Computed values

melt-quenched amorphous AlHfSiYOxNy (Al:Hf:Si:Y = 44:24:21:11, O:N = 56:44)
functional: r²SCAN+rVV10
remark: a learned potential made the glass
density: 5.230 g/cc
Young's modulus E: 154 GPa
mean number of nearest neighbours around a cation: 4.77
average bond length: 1.969 Å
E_form: -2.46 eV atom⁻¹

a-(Al₂O₃)₀.₅₂₃(B₂O₃)₀.₃₄₆(SiO₂)₀.₁₃₁
functional: r2SCAN meta-GGA
remark: a learned potential made the glass
ε_s: 6.07

a-Hf₀.₃₃Ba₀.₃₁La₀.₃Al₀.₀₆O₁.₂₁₄N₀.₁₉₈
functional: r²SCAN+rVV10
remark: a learned potential made the glass
density: 6.638 g/cc
Young's modulus E: 71.4 GPa
mean number of nearest neighbours around a cation: 5.92
average bond length: 2.422 Å
E_form: -3.20 eV atom⁻¹

a-(Al₂O₃)₀.₃₄₂(SiO₂)₀.₃₃₆(ZrO₂)₀.₃₂₂
functional: r²SCAN with HSE06's shift
remark: a learned potential made the glass
theoretical Tauc gap: 5.50 eV
n (λ = 633 nm): 1.766

a-(HfO₂)₀.₈₇₇(La₂O₃)₀.₀₇(SiO₂)₀.₀₅₃
functional: r²SCAN with HSE06's shift
remark: a learned potential made the glass
theoretical Tauc gap: 5.53 eV
n (λ = 633 nm): 2.046

a-(SiO₂)₀.₇₃₄(Al₂O₃)₀.₂₆₆
functional: a learned potential
density: 2.404 g/cc
number of atoms per unit volume: 71.79 atoms/nm³
mean cation co-ordination number: 4.095

a-Ge₃₄Te₄₅Se₂₁
functional: r²SCAN with HSE06's shift
remark: a learned potential made the glass
n (λ = 1550 nm): 3.925

a-(In₂O₃)₀.₆₈₁(SnO₂)₀.₃₁₉
functional: r²SCAN+rVV10
remark: a learned potential made the glass
density: 6.818 g/cc
Young's modulus E: 107 GPa
mean number of nearest neighbours around a cation: 5.66
average bond length: 2.141 Å
E_form: -1.78 eV atom⁻¹

a-Hf₀.₄Al₀.₂₉Y₀.₁₇Sc₀.₁₄O₀.₉₀₄N₀.₅₃₁
functional: r²SCAN+rVV10
remark: a learned potential made the glass
density: 6.601 g/cc
Young's modulus E: 151 GPa
mean number of nearest neighbours around a cation: 5.33
average bond length: 2.097 Å
E_form: -2.84 eV atom⁻¹

a-(SnO₂)₀.₅₇(ZnO)₀.₂₂(SiO₂)₀.₂₁
functional: r2SCAN meta-GGA
remark: a learned potential made the glass
ε_s: 10.9

amorphous Zn66Si19W15 oxide
functional: r2SCAN meta-GGA
remark: a learned potential made the glass
ε_s: 10.1

a-Ge₂₅As₉Se₆₆
functional: r²SCAN with HSE06's shift
remark: a learned potential made the glass
n (λ = 1550 nm): 2.565

a-Ge₃₀Sb₃₆Te₃₄
functional: r²SCAN with HSE06's shift
remark: a learned potential made the glass; this method failed a lab check: Tauc gap, between like materials
theoretical Tauc gap: 0.325 eV

amorphous Si62Ge32Al6 oxide
functional: r2SCAN meta-GGA
remark: a learned potential made the glass
ε_s: 4.48

a-(Bi₂O₃)₀.₀₆₄(TeO₂)₀.₉₃₆
functional: r2SCAN meta-GGA
remark: a learned potential made the glass
ε_s: 23.3

amorphous Zn63Sn37 oxide
functional: r²SCAN+rVV10
remark: a learned potential made the glass
density: 6.165 g/cc
Young's modulus E: 115 GPa
mean number of nearest neighbours around a cation: 4.93
average bond length: 2.029 Å
E_form: -1.66 eV atom⁻¹